{"formula": "distorted, bare (100) slab of cubic TaN", "case": "surface Ta atom (bonded to 5 N, and to C of the adsorbate; 0.7 Å below the adsorbate-free surface's top heavy atom) beside reacted SiMe3(NHSiMe3) (split into C3H10NSi (on Ta) and C3H9Si (on Ta)), coverage = 0.65/nm2", "xc": "RPBE ΔSCF on r2SCAN+rVV10 geometries", "remark": "its lab check passed, but had no case like this; the thin slab distorts; the surface is metastable, as it has a lower form; the slab is probably too thin, so it may be 0.4 eV off; its calibration, in a metal, may not carry over; other products may be lower", "core-level Ta 4f7/2 binding energy (from the Fermi level, calibrated to one measured line) [eV]": 23.80}
{"formula": "α-cristobalite SiO2(101) with 4.9 single silanols per nm²", "case": "Ta atom (in CH3Cl3Ta; bonded to C and 3 Cl, and to 2 O of the surface) of the adsorbed product of the step O-TaCl4* + AlMe3 → O-TaMeCl3* + AlMe2Cl (earlier: TaCl5 binds at O-H and loses Cl as HCl), coverage 0.61 per nm²", "xc": "HSE06 ΔSCF on r2SCAN+rVV10 geometries", "remark": "its lab check passed, but had no case like this; its calibration, in a metal, may not carry over; the product may have lower forms; less sure for a transition metal in a compound", "core-level Ta 4f7/2 binding energy (from the vacuum level of the adsorbate-free surface, calibrated to one measured line) [eV]": 32.85}
{"formula": "amorphous InGaZnO4 surface at a coverage of 6.9 OH per nm²", "case": "Ta atom (in C10H31N5Ta; bonded to 5 N, and to O of the surface) of reacted Ta(NMe2)5 (turned into C10H31N5Ta (with H from the slab, on Ga and O)), coverage = 0.86/nm2", "xc": "PBEsol ΔSCF on r2SCAN+rVV10 geometries", "remark": "its lab check passed, but had no case like this; one small patch, and a learned potential made the glass; the surface is metastable, as it has a lower form; its calibration, in a metal, may not carry over; other products may be lower; less sure for a transition metal in a compound", "core-level Ta 4f7/2 binding energy (from the vacuum level of the adsorbate-free surface, calibrated to one measured line) [eV]": 29.46}
{"formula": "bare Ta(110)", "case": "surface Ta atom (bonded to 10 Ta, and to Cl of the adsorbate; level with the adsorbate-free surface's top heavy atom; one of 2 alike) beside reacted HCl (split into Cl (on Ta) and H (on Ta)), coverage 0.81 per nm²", "xc": "r2SCAN ΔSCF on r2SCAN+rVV10 geometries", "remark": "other products may be lower", "core-level Ta 4f7/2 binding energy (from the Fermi level, calibrated to one measured line) [eV]": 22.07, "core-level Ta 4f7/2 binding-energy shift (relative to the substrate's own line) [eV]": 0.51, "initial-state part of the Ta 4f7/2 shift (relative to the substrate's own line) [eV]": 0.61, "final-state (screening) part of the Ta 4f7/2 shift (relative to the substrate's own line) [eV]": -0.10}